V2Ru3Ir3 [R-3m], [0001]–[11-20] shear strain: +1.8%
functional: DFT (r2SCAN)
mean distance to the nearest neighbour: 2.663 Å
shortest distance from Ru to its first shell of neighbours: 2.663 Å
longest distance from Ru to its first shell of neighbours: 2.703 Å

In5GaAl2N2P6 [Cm], ε = +2% along [001], all other strain components zero
functional: DFT (r2SCAN)
mean distance to the nearest neighbour: 2.304 Å
shortest distance from In to its first shell of neighbours: 2.172 Å
longest distance from In to its first shell of neighbours: 2.579 Å

NaInGa4Se8 [P-42m], constrained to the CuInGa4Se8 lattice
functional: DFT (PBEsol)
mean distance to the nearest neighbour: 2.441 Å
mean distance from the Na site to its 4 nearest neighbours: 2.669 Å

Mo3Pt3Co2 [Pmm2], +1.5% shear strain between [001] and [100]
functional: DFT (PBEsol)
mean distance to the nearest neighbour: 2.597 Å
shortest distance from Mo to its first shell of neighbours: 2.494 Å
longest distance from Mo to its first shell of neighbours: 2.886 Å

Sn7S2Se2Te3 [C2/m], ε = +3% along [100], all other strain components zero
functional: DFT (PBEsol)
mean distance to the nearest neighbour: 2.942 Å
shortest distance from Sn to its first shell of neighbours: 2.853 Å
longest distance from Sn to its first shell of neighbours: 3.432 Å

BiAsS3 [R3m], constrained to the BiAsSe3 lattice
functional: HSE06+D3
mean distance to the nearest neighbour: 2.659 Å
mean distance from the S site to its first shell of neighbours: 2.749 Å

Al2CuInO5 [P3m1], on the lattice of Sc2CuInO5
functional: r²SCAN+rVV10
mean distance to the nearest neighbour: 2.073 Å
mean distance from the Al site to its 3 nearest neighbours: 1.954 Å

HfMoCN [P3m1], on the lattice of NbMoCN
functional: DFT (r2SCAN)
mean distance to the nearest neighbour: 2.189 Å
mean distance from the Hf site to its 6 nearest neighbours: 2.265 Å

Ag2SnSiTe4 [P1], ε = +4.5% along [010], all other strain components zero
functional: DFT (PBEsol)
mean distance to the nearest neighbour: 2.633 Å
shortest distance from Te to its first shell of neighbours: 2.483 Å
longest distance from Te to its first shell of neighbours: 3.512 Å

SO3 (sulfur trioxide) [P21/c], [001]–[010] shear strain: +4.5%
functional: r²SCAN+D3(BJ)
mean distance to the nearest neighbour: 1.458 Å
shortest distance from O to its first shell of neighbours: 1.401 Å
longest distance from O to its first shell of neighbours: 1.630 Å

trirutile zinc tantalate, +1.5% biaxial strain in (100), no Poisson relaxation
functional: DFT (r2SCAN)
mean distance to the nearest neighbour: 2.010 Å
shortest distance from O to its first shell of neighbours: 1.990 Å
longest distance from O to its first shell of neighbours: 2.171 Å

BaScTi2O6 [P4/mmm], on the lattice of BaLaTi2O6
functional: DFT (r2SCAN)
mean distance to the nearest neighbour: 2.112 Å
mean distance from the Sc site to its 12 nearest neighbours: 2.702 Å

W2Mo2CrN5 [P3m1], ε = +1.5% along [0001], all other strain components zero
functional: DFT (r2SCAN)
mean distance to the nearest neighbour: 2.148 Å
shortest distance from N to its first shell of neighbours: 2.073 Å
longest distance from N to its first shell of neighbours: 2.257 Å

Ta4C3 [R-3m], on the lattice of Hf4C3
functional: DFT (r2SCAN)
mean distance to the nearest neighbour: 2.286 Å
mean distance from the Ta site to its first shell of neighbours: 2.307 Å

Pb3Sn2Se5 [I4/mmm], +1% biaxial strain in the (001) plane, other dimensions held
functional: DFT (r2SCAN)
mean distance to the nearest neighbour: 3.026 Å
shortest distance from Se to its first shell of neighbours: 2.997 Å
longest distance from Se to its first shell of neighbours: 3.144 Å

VPb2 [Fddd], constrained to the TaPb2 lattice
functional: DFT (r2SCAN)
mean distance to the nearest neighbour: 2.925 Å
mean distance from the V site to its 10 nearest neighbours: 2.986 Å

HfTe5 (hafnium pentatelluride) [Cmcm], ε = -4.5% along [100], all other strain components zero
functional: r²SCAN+D3(BJ)
mean distance to the nearest neighbour: 2.866 Å
shortest distance from Hf to its first shell of neighbours: 2.907 Å

HfTiRhCu3 [P4mm], constrained to the HfTiRhAu3 lattice
functional: DFT (r2SCAN)
mean distance to the nearest neighbour: 2.760 Å
mean distance from the Cu site to its first shell of neighbours: 2.904 Å

ZrIr2Au [P4/mmm], ε = +2% along [001], all other strain components zero
functional: DFT (r2SCAN)
mean distance to the nearest neighbour: 2.843 Å
shortest distance from Ir to its first shell of neighbours: 2.843 Å
longest distance from Ir to its first shell of neighbours: 2.895 Å

YFeIrSi2 [I-4m2], +2% biaxial strain in the (001) plane, other dimensions held
functional: DFT (r2SCAN)
mean distance to the nearest neighbour: 2.516 Å
shortest distance from Y to its first shell of neighbours: 3.163 Å
longest distance from Y to its first shell of neighbours: 3.173 Å

NbMoSe4 [P-3m1], ε = -3% along [11-20], all other strain components zero
functional: r²SCAN+D3(BJ)
mean distance to the nearest neighbour: 2.544 Å
shortest distance from Mo to its first shell of neighbours: 2.523 Å
longest distance from Mo to its first shell of neighbours: 2.545 Å

Zn2SiSe4 [Fd-3m], constrained to the Ni2SiSe4 lattice
functional: DFT (PBEsol)
mean distance to the nearest neighbour: 2.319 Å
mean distance from the Zn site to its 6 nearest neighbours: 2.491 Å

CaLaPd2As2 [P-3m1], on the lattice of BaLaPd2As2
functional: DFT (PBEsol)
mean distance to the nearest neighbour: 2.764 Å
mean distance from the Ca site to its 12 nearest neighbours: 3.332 Å

C8H6Cl4 [P-1], constrained to the C8H6Br4 lattice
functional: r²SCAN+D3(BJ)
mean distance to the nearest neighbour: 1.306 Å
mean distance from the Cl site to its first shell of neighbours: 1.776 Å